Task: estimate the r²SCAN result for NaSrRhF6 (P312) ((0001) in-plane biaxial strain of +0.8%).
Answer: strain energy per atom 0.272 meV per atom and direction-averaged in-plane stress σip (positive for tension) 0.459 GPa

Q: What does r²SCAN give for ilmenite MgTiO3 (under uniaxial strain of -4.5% in the [0001] direction, other dimensions fixed)?
A: The strain energy per atom is 20.23 meV per atom and the stress along the uniaxial loading direction (positive for tension) is -13.88 GPa.

Task: estimate the r²SCAN result for La2YScO6 (P21/c) ((001) in-plane biaxial strain of +1.6%).
Answer: strain energy per atom 5.931 meV per atom and direction-averaged in-plane stress σip (positive for tension) 4.271 GPa

Task: estimate the LDA+U result for ordered Mg0.5Zn0.5O (P3m1) (under uniaxial strain of +3% in the [11-20] direction).
Answer: strain energy per atom 3.737 meV per atom and stress along the uniaxial loading direction (positive for tension) 3.666 GPa

Task: estimate the MACE-MPA-0+D3(BJ) (machine-learned potential) result for zinc-blende HgSe (shear strain of +2.4% between the [110] and [001] directions).
Answer: strain energy per atom 0.964 meV per atom and shear stress 0.433 GPa

Q: What does GGA-PBEsol give for K3NaNb4O12 (Im-3m) ((111) in-plane biaxial strain of -2.4%)?
A: The strain energy per atom is 15.86 meV per atom and the direction-averaged in-plane stress σip (positive for tension) is -8.318 GPa.

Q: What does r²SCAN give for GaAl2P3 (P3m1) (under uniaxial strain of +1.6% in the [0001] direction)?
A: The strain energy per atom is 2.585 meV per atom and the stress along the uniaxial loading direction (positive for tension) is 2.586 GPa.

Q: What does GGA-PBEsol give for V5Se4 (I4/m) (+2.25% biaxial (001) strain at constant perpendicular cell length)?
A: The strain energy per atom is 13.84 meV per atom and the direction-averaged in-plane stress σip (positive for tension) is 6.218 GPa.